First-principles data

When Ho<sub>2</sub>O<sub>2</sub>Te (space group P-3m1) is calculated with PBEsol (remark: doubtful), the mean density of states in a window of roughly ±0.2 eV centred on E<sub>F</sub> is 1.179 states/eV per atom and the electron spin polarization in an energy window around E<sub>F</sub> is -88.81 %.
We ran PBE+D3 on SiO<sub>2</sub> (space group P6<sub>2</sub>22) and found that its E<sub>form</sub> is -2.75 eV/atom. Experiment gives SiO2 (alpha quartz, P3121) a formation enthalpy of -910.7 kJ/mol (single crystal, 298.15 K).
We ran LDA on ordered GeS<sub>0.25</sub>Se<sub>0.75</sub> (space group Pm) ((001) biaxial strain, ε = -1%) (remark: doubtful: the k-points may have missed a band edge, or a crossing of bands) and found that its hole effective mass m<sub>h</sub>* harmonically averaged over directions is 0.577 mₑ.
When Ti<sub>2</sub>NbCN<sub>2</sub> (space group Immm) is calculated with PBE (remark: doubtful: it includes the strain energy of another functional's geometry), the E<sub>form</sub> is -1.30 eV/atom.